{"formula": "α-cristobalite SiO2(101) with single silanols (one OH per surface Si) at 4.9 per nm²", "case": "reaction O-Ru(C5H5)* + H2O → O-Ru(OH)* + CpH (co-reactant's ligand exchange; following O-H* + RuCp2 → O-Ru(C5H5)* + CpH; the grafted Ru is bonded to one O and one OH of the surface), 1.63 nm² cell", "xc": "transition-state theory on RPBE//r2SCAN+rVV10", "remark": "r2SCAN+rVV10 missed its lab check on barriers; a lower path may exist; a spin crossing wasn't calculated; the products lie above the transition state", "log10 k_ads→TS (k in s⁻¹) at 400 °C": 2.9}